First-principles data

We ran r²SCAN on MgIn4Bi (Cmcm) and found that its average Bader volume per Mg atom is 10.1 Å3, its average Bader volume per In atom is 29.0 Å3 and its average Bader volume per Bi atom is 36.2 Å3.
We ran r²SCAN on Ti2NbCu (No. 123) and found that its average Bader volume per Ti atom is 12.0 Å3, its average Bader volume per Nb atom is 20.9 Å3 and its average Bader volume per Cu atom is 18.7 Å3.
When NiCuSn2 (No. 51) is calculated with r²SCAN, the average Bader volume per Ni atom is 13.5 Å3, the average Bader volume per Cu atom is 12.8 Å3 and the average Bader volume per Sn atom is 23.1 Å3.
We ran r²SCAN on Ca3Cu2Ge4 (No. 12) and found that its average Bader volume per Ca atom is 13.9 Å3, its average Bader volume per Cu atom is 17.0 Å3 and its average Bader volume per Ge atom is 26.5 Å3.